Task: estimate the HISS result for a 2D sheet of Sr2CaI6.
Answer: electron affinity (EA) 2.22 eV